Simulation summary

[rev-vdW-DF2 with spin-orbit coupling] 8-layer WSe2 with AbA BcB CaC AbA BcB CaC AbA BcB stacking, sites lettered from the bottom, anions in capitals (remark: not checked against measurements): proportion of the valence-band-edge state localised in layer 6 from the bottom = 0.00 %, proportion of the valence-band-edge state localised in layer 7 from the bottom = 1 %, proportion of the valence-band-edge state localised in layer 8 from the bottom = 99 %, CBM at 0.56 of Γ→K vs. vacuum (top surface) = -4.409 eV, layer-projected weight of the conduction band minimum (CBM) on layer 1 from the bottom = 27 %, layer-projected weight of the conduction band minimum (CBM) on layer 2 from the bottom = 38 %
[rev-vdW-DF2 with spin-orbit coupling] 6L WS2 (AbA/BcB/CaC/AbA/BcB/CaC), sites lettered from the bottom, anions in capitals (remark: not checked against measurements): proportion of the valence-band-edge state localised in layer 6 from the bottom = 16 %, CBM at 0.53 of Γ→K vs. vacuum (top surface) = -4.605 eV, layer-projected weight of the conduction band minimum (CBM) on layer 1 from the bottom = 32 %, layer-projected weight of the conduction band minimum (CBM) on layer 2 from the bottom = 39 %, layer-projected weight of the conduction band minimum (CBM) on layer 3 from the bottom = 21 %, layer-projected weight of the conduction band minimum (CBM) on layer 4 from the bottom = 7 %
[HSE06 on r²SCAN+rVV10 geometries] a 7-layer stack of BN in Ab Bc Ca Ab Bc Ca Ab stacking, sites lettered from the bottom, anions in capitals (remark: not checked against measurements): proportion of the valence-band-edge state localised in layer 6 from the bottom = 0.00 %, proportion of the valence-band-edge state localised in layer 7 from the bottom = 0.00 %, conduction band edge at M with respect to the vacuum level above the slab = -0.877 eV, layer-projected weight of the conduction band minimum (CBM) on layer 1 from the bottom = 0.00 %, layer-projected weight of the conduction band minimum (CBM) on layer 2 from the bottom = 0.00 %, layer-projected weight of the conduction band minimum (CBM) on layer 3 from the bottom = 3 %